La$_4$AgGa [#124], point defect Hf$_{La}$, substitution level 1/16 by vdW-DF3-opt2 => density of states within about 0.4 eV of the Fermi level 1.274 states/eV per atom
Ni$_{10}$Ag$_2$ZnSb$_3$ [#25], near configuration by DFT-HSE06 => density of states within about 0.4 eV of the Fermi level 0.449 states/eV per atom
α-MoB$_2$, point defect Se$_{B}$, x_Se = 2.78% by DFT-HSE06 => density of states within about 0.4 eV of the Fermi level 0.334 states/eV per atom
Cr4AgZnTe5Se3 [Cm] by DFT-r2SCAN => density of states within about 0.4 eV of the Fermi level 0.271 states/eV per atom, spin polarisation near the Fermi level 29.50 %, largest spin moment on one atom 3.172 μB, energy of mixing from Cr4AgZnTe8 and Cr4AgZnSe8 in the F-43m structure 22.14 meV/atom
Ga$_5$N$_2$As$_2$Sb [#8] by DFT-PBEsol => density of states within about 0.4 eV of the Fermi level 0.133 states/eV per atom
MnPt$_3$Al$_2$ [#123], point defect Ga$_{Pt}$ (next to 8 Al and 4 Pt), substitution level 1/12 by mBEEF => density of states within about 0.4 eV of the Fermi level 0.301 states/eV per atom, net spin moment of the cell 0.000 μB, largest spin moment on one atom 4.154 μB
Ta$_4$NiPt [#97] by DFT (LDA) => density of states within about 0.4 eV of the Fermi level 0.832 states/eV per atom
WMo$_2$Al [#131], point defect Mn$_{W}$, substitution level 1/8 by DFT-r2SCAN => density of states within about 0.4 eV of the Fermi level 0.449 states/eV per atom
δ′-Ti2N [I41/amd], Nb substituting for Ti, 2.78% Nb by DFT-PBEsol => density of states within about 0.4 eV of the Fermi level 0.471 states/eV per atom
Ti$_2$Pd$_3$Te$_8$Se$_2$ [#156] by optB88-vdW => density of states within about 0.4 eV of the Fermi level 0.626 states/eV per atom
HfZrTi$_3$N$_5$ [#107], point defect Ti$_{Hf}^{0}$, supercell size: 50 atoms by DFT-PBEsol => density of states within about 0.4 eV of the Fermi level 0.412 states/eV per atom
Ca2MgPd3As4 [P-4m2], Au substituting for Pd (4-fold site), 1 in 12 by optB86b-vdW => density of states within about 0.4 eV of the Fermi level 0.355 states/eV per atom
Ag$_3$Te [#221], point defect Au$_{Ag}$, substitution level 1/24 by DFT-PBEsol => density of states within about 0.4 eV of the Fermi level 0.221 states/eV per atom
SnGeSi$_4$ [#156] by optB86b-vdW => density of states within about 0.4 eV of the Fermi level 0.091 states/eV per atom
TaNb$_2$WP$_4$ [#25] by DFT-r2SCAN => density of states within about 0.4 eV of the Fermi level 0.315 states/eV per atom
Mg$_2$NiIn$_8$ [#123], point defect B$_{i}^{0}$, supercell size: 33 atoms by r2SCAN+rVV10 => density of states within about 0.4 eV of the Fermi level 0.394 states/eV per atom
IrRhCuSi [#216] by r2SCAN+SOC => density of states within about 0.4 eV of the Fermi level 0.402 states/eV per atom
CaPt$_2$B$_2$C [#139] by HSE12s => density of states within about 0.4 eV of the Fermi level 0.135 states/eV per atom
Sr$_3$Al$_{11}$ [#12] by DFT (LDA) => density of states within about 0.4 eV of the Fermi level 0.389 states/eV per atom
Au$_4$GeSb$_3$ [#221] by vdW-DF3-opt2 => density of states within about 0.4 eV of the Fermi level 0.449 states/eV per atom
ordered Sn$_{0.4}$Ge$_{0.6}$ [#8], point defect As$_{Sn}$ (site 1 of 4), substitution level 1/12 by DFT-r2SCAN => density of states within about 0.4 eV of the Fermi level 0.152 states/eV per atom
CaLa$_3$Te$_4$ [#194], point defect La$_{Ca}^{0}$, supercell size: 64 atoms by DFT-PBEsol => density of states within about 0.4 eV of the Fermi level 0.620 states/eV per atom
Y8Ge5S [I-4], neutral Ge vacancy (site 2 of 2), 28-atom cell by DFT-HSE06 => density of states within about 0.4 eV of the Fermi level 0.654 states/eV per atom
2H-TaS2 [P63/mmc], Gd substituting for Ta, 12.5% Gd by LDA+U => density of states within about 0.4 eV of the Fermi level 0.573 states/eV per atom, spin polarisation near the Fermi level 2.60 %, net spin moment of the cell 7.031 μB, largest spin moment on one atom 6.887 μB